Computed values

With MS-PBEl, we obtain for BaSc2SnO6 (space group P4/mmm, no. 123) a volume of 14.1 Å³/atom.

With optB86b-vdW, we obtain for silicon ditelluride (SiTe2) (space group Pa-3, no. 205) (-1.6% strain applied along the [111] axis) a density of states within about 0.4 eV of the Fermi level of 0.589 states/eV per atom.

Calculations on CoRuNi2Cu8 (space group I4/mmm, no. 139) with r²SCAN yield a computed band gap of 0.00 eV.

With r²SCAN+rVV10, we obtain for C2GeSi (space group R3m, no. 160) ((0001) plane strained biaxially by -2%) a density of states within about 0.2 eV of the Fermi level of 0.198 states/eV per atom, an energy relative to the unstrained cell of 13.35 meV/atom and a mean in-plane stress, positive in tension of -9.251 GPa.

With revTPSS, we obtain for an ultrathin sheet of SnInSbTe4 (remark: doubtful) an ionization energy of 5.19 eV.

Calculations on Cu8In2Sb (space group C2/m, no. 12) with PBEsol yield a mean distance from the Cu site to its first shell of neighbours of 2.627 Å.

With GW (G₀W₀@PBEsol), we obtain for dibarium trisilicate (Ba2Si3O8) (space group P2_1, no. 4) ((001) plane strained biaxially by -0.75%) a computed band gap of 6.74 eV.

With revM06, we obtain for Pb4Zn2Se3Te3 (space group C2/m) a computed band gap of 2.29 eV.